Calculated properties

Calculations on orthorhombic CuCoPtNi (space group Pmmm, no. 47) with EAM (force field) yield a lowest zone-centre optic mode frequency (negative when imaginary) of 146.0 cm⁻¹.